First-principles data

When TaNbSe8 [No. 89] is calculated with PET-OMAD-S (machine-learned potential), the formation enthalpy is -0.57 eV per atom.

We ran PBEsol on RbKAl2F8 [No. 65] and found that its formation enthalpy is -3.34 eV per atom.

We ran PBEsol on tantalum(IV) carbide [No. 194] (remark: doubtful: it includes the strain energy of another functional's geometry) and found that its formation enthalpy is -0.44 eV per atom. As measured, TaC (Fm-3m) has a formation enthalpy of -34 kcal/mol (298 K).

When K3NaGa6 [I4mm] is calculated with PBE (remark: doubtful: it includes the strain energy of another functional's geometry), the formation enthalpy is -0.10 eV per atom.

We ran rSCAN on TiNbC2 [No. 166] (remark: doubtful: it includes the strain energy of another functional's geometry) and found that its formation enthalpy is -0.90 eV per atom.

When Si5C3 [No. 215] is calculated with PBE (remark: doubtful: it includes the strain energy of another functional's geometry), the formation enthalpy is 0.16 eV per atom.

We ran TPSS on K2PtC2 [No. 164] (remark: doubtful: it includes the strain energy of another functional's geometry) and found that its formation enthalpy is -0.12 eV per atom.

We ran LAK on Sc2AlN3 [No. 71] (remark: doubtful: it includes the strain energy of another functional's geometry) and found that its formation enthalpy is -1.73 eV per atom.

We ran SevenNet-0 (machine-learned potential) on alpha-cristobalite germanium(IV) oxide [No. 92] and found that its formation enthalpy is -1.66 eV per atom. Measurements on GeO2 (quartz form, P3121) find a formation enthalpy of -540.1 kJ/mol (298 K).

When Pb2SSe [P3m1] is calculated with PBE+rVV10L (remark: doubtful: it includes the strain energy of another functional's geometry), the formation enthalpy is -0.44 eV per atom.

When yttrium sesquioxide [No. 60] is calculated with r²SCAN, the formation enthalpy is -3.82 eV per atom. When Y2O3 (cubic, Ia-3) is measured, the formation enthalpy is -455.4 kcal/mol (298 K).

When matteuccite (NaH3SO5) is calculated with r2SCAN+D4, the formation enthalpy is -1.48 eV per atom. When it is measured, the formation enthalpy is -1420 kJ/mol (monoclinic, 298 K).